First-principles data

Within r2SCAN meta-GGA, the (001) face of GeO2 [C2/m] (thickness t = 6.0 Å) is found to have a calculated minimum direct band gap of 3.618 eV. Experimentally, bulk GeO2 (rutile, P42/mnm) has a band gap of 4.68 eV. Within DD-PBE0, a S_O center (4-fold site) in titanium tantalum oxide (TiTa3O6) [R-3] (1/24 substitution) is found to have a calculated largest energy gap near the Fermi level of 0.984 eV and a calculated highest occupied to lowest unoccupied eigenvalue gap of 0.984 eV. Within HSE06 hybrid DFT, a Ge_Pb center (site 2 of 2) in lead oxide (Pb3O4) [Pbam] (1/12 substitution) (remark: doubtful: it includes the strain energy of another functional's geometry) is found to have a substitution energy of 0.0 eV. The (010) face of Pu [Fddd] (thickness t = 9.7 Å) was studied in optB86b-vdW (remark: doubtful: it includes the strain energy of another functional's geometry), where its γ_surf equals 2.5 J/m2. Within r2SCAN meta-GGA, Na2H6PtO6 [P-3] is found to have a calculated largest energy gap near the Fermi level of 2.999 eV and a calculated highest occupied to lowest unoccupied eigenvalue gap of 2.999 eV. The (110) surface of Y5PdAl4 [P4/mmm] (10.0 Å film) was studied in r2SCAN meta-GGA, where its γ_surf equals 1.2 J/m2. Within GGA-PBEsol, the (100) face of strontium magnesium indium germanide (SrMg2InGe) [I4mm] (thickness t = 6.8 Å) is found to have a work function φ of 3.5 eV. Within GGA-PBEsol, sodium tantalum nitride (NaTaN2) [I-42d] (remark: without LO-TO splitting) is found to have a highest Γ-point phonon frequency of 970 1/cm. MgCd2STe2 [P3m1] was studied in GGA-PBEsol (remark: without LO-TO splitting), where its highest Γ-point phonon frequency equals 284 1/cm. Within optB88-vdW, a 2D sheet of palladium tin telluride (Pd5SnTe2) [I4/mmm] (2 monolayers) is found to have a work function φ of 4.4 eV. A thin film exposing the (100) face of intermetallic BaPdSn3 (~10 Å thick, outermost Pd replaced by Au) was studied in DFT-LDA, where its work function φ equals 3.9 eV. An In_Tl center in TlCuPSe3 [P2_1/c] (1/8 substitution) was studied in DFT-LDA (remark: doubtful: it includes the strain energy of another functional's geometry), where its substitution energy equals 0.2 eV. The (110) face of lead tin telluride (Pb4SnTe5) [I4/mmm] (thickness t = 9.6 Å) was studied in HSE06 hybrid DFT, where its avg. NN distance rNN equals 3.136 angstrom, its z_max − z_min of the slab's atomic positions equals 6.426 angstrom and its shortest interatomic contact equals 3.026 angstrom. Within GGA-PBEsol, the (010) face of cesium sodium vanadium oxide (Cs2NaVO4) [P2_1/m] (thickness t = 12.3 Å) is found to have an IP of 5.2 eV. Within r2SCAN+SOC, a Se_Te center in zirconium copper telluride (Zr6CuTe2) [P31m] (1/12 substitution) is found to have a density of states within about 0.4 eV of the Fermi energy of 0.610 states/eV per atom. Within r2SCAN meta-GGA, a V_Al^{0} center (site 2 of 2) in indium gallium aluminum arsenide (InGaAlAs3) [C2] (vs. pure elements, 36 atoms/cell) is found to have an E_f of 4.1 eV.